| Crystal | Symmetry | Case | Theory | Result |
|---|---|---|---|---|
| Mn4Co8GaSi3 | R-3m | - | DFT-r2SCAN | plasma frequency ω<sub>p</sub> 3.60 eV; Fermi velocity v<sub>F</sub> (rms) 3.83 ×10⁵ m/s; ρ<sub>0</sub> × λ 16.0 ×10⁻¹⁶ Ω m²; lowest free-carrier plasma energy 3.33 eV; highest plasma frequency ω<sub>p</sub> in any direction 3.73 eV; ρ × λ (best axis) 14.6 ×10⁻¹⁶ Ω m² |
| VMoIrSi | F-43m | Ir-193 Moessbauer spectrometry | DFT-r2SCAN | iridium isomer shift referenced to metallic iridium 0.12 mm/s; ΔE<sub>Q</sub>(Ir) 0.00 mm/s |